Computed values

alpha-CF₄, at 6 GPa; PBEsol+D3(BJ) (remark: doubtful); orientationally averaged effective hole mass (harmonic average): 7.400 m0
CsMg3ZnBiAs2 [Pmm2]; TASK; orientationally averaged effective hole mass (harmonic average): 0.433 m0
manganese carbide Mn₆C [P3̄1m]; HSE06; lowest zone-center optical phonon frequency (negative if imaginary): 181.2 1/cm
MoRu₃Ni₂ intermetallic [Amm2], -2% uniaxial strain along [100]; PBEsol; density of states N(E) averaged over approximately E_F ± 0.2 eV: 1.010 states/eV per atom; elastic strain energy: 7.242 meV per atom; uniaxial stress (tension positive): -8.788 GPa
Na2MgTiS4 [I-42m]; r2SCAN; c13: 13.63 GPa; c33: 121.1 GPa; c44: 4.37 GPa; ν (Hill average): 0.362
zinc zirconium carbide ZnZr₃C₂ [P6₃/mmc]; PBEsol; enthalpy of formation: -0.7 eV atom⁻¹
tungsten palladium selenide WPd₂Se₆ [C2/m]; r2SCAN-L (remark: doubtful: it includes the strain energy of another functional's geometry); enthalpy of formation: -0.2 eV atom⁻¹
W5Ag3 [C2/m]; LDA; density of states N(E) averaged over approximately E_F ± 0.2 eV: 0.744 states/eV per atom
silver gold cadmium oxide Ag₃AuCd₂O₈ [P1̄], -2.4% biaxial strain in the (010) plane; r2SCAN (remark: doubtful); electron effective mass m*: 2.76 m0
MnIr₃Al₂ intermetallic [P3̄m1], at 20 GPa; PBEsol; (V − V_0)/V_0: -6.570 %
LaAu4Ga3 [P4/mmm]; r2SCAN; average volume per atom: 20 Å³/atom
lead cadmium bromide Pb₂CdBr₆ [P3̄1m], -0.5% uniaxial strain along [11-20]; DSH; theoretical VBM–CBM gap: 4.4 eV
SrCu₂GeS₄ [P3₂21], +4.5% uniaxial strain along [11-20]; HSEsol; theoretical VBM–CBM gap: 2.3 eV; vs experiment: unstrained SrCu2GeS4 (trigonal): band gap 2.8 eV
Mn₄Pt₂LiCu intermetallic [C222]; r2SCAN; average volume per atom: 14 Å³/atom
Mo₁₂Co₃Ir intermetallic [Fm3̄]; rMS-RPBEl; density of states N(E) averaged over approximately E_F ± 0.4 eV: 0.948 states/eV per atom; spin polarization around the Fermi energy: -19.00 %; maximum atom-resolved spin moment: 1.517 μ_B
Nb₂Cu₅Al intermetallic [Pmmm]; PET-OMat-S (machine-learned potential); average volume per atom: 14 Å³/atom
Nb [Pm-3n]; PBEsol+SOC; density of states N(E) averaged over approximately E_F ± 0.2 eV: 1.427 states/eV per atom
Zr₂ScRh₃ intermetallic [Immm]; PBEsol; average volume per atom: 17 Å³/atom
Sr2AlNbO6 [Fm-3m]; PBEsol; theoretical VBM–CBM gap: 3.0 eV
LuCu2Si [Cmcm]; TM; density of states N(E) averaged over approximately E_F ± 0.2 eV: 0.410 states/eV per atom
sodium copper nitride Na₅CuN₂ [I4/mmm], -0.5% uniaxial strain along [001]; LDA; theoretical VBM–CBM gap: 0.0 eV
Mg3HgSe2Te2 [Amm2]; HSE06; theoretical E_g^dir: 1.679 eV; median ħω of optical transitions: 5.971 eV
Fe₃CoPd₂Ni₆ intermetallic [P4mm]; PBEsol; total magnetic moment per atom: 1.2 μB per atom
scandium copper nickel germanide ScCuNiGe₂ [I4̄m2]; MACE-MPA-0 (machine-learned potential); bulk modulus B: 119 GPa